Compound	System	Functional	Remark	Result
amorphous indium zinc oxide with an atomic In:Zn ratio of 1:3	O atom (of a hydroxyl; neighbours Zn at 1.95 Å (which has 4 O), Zn at 1.98 Å (4 O), In at 2.28 Å (4 O); H at 1.030 Å; 1.03 Å from the defect) at interstitial H (charge -1; as a hydroxyl; nearest metals Zn at 2.3 Å, Zn at 2.3 Å, Zn at 2.4 Å, Zn at 2.5 Å and Zn at 2.7 Å)	DFT-r2SCAN	such values missed their lab check; a learned potential made the glass; it may ionize in a larger cell; metals trap two of the electrons, and in HSE06 such forms are almost never as stable as charge +1; includes a lasting rearrangement of the glass	quadrupole coupling C_Q of ¹⁷O -3.21 MHz; field-gradient asymmetry η 0.07
amorphous indium gallium zinc oxide with an atomic ratio of In:Ga:Zn = 3:1:2	O atom (bonded to 2 In and 2 Zn at 1.89 to 2.34 Å), undefected host, quenched structure no. 7	HSE06 on r2SCAN geometries	such values missed their lab check; a learned potential made the glass	quadrupole coupling C_Q of ¹⁷O 2.78 MHz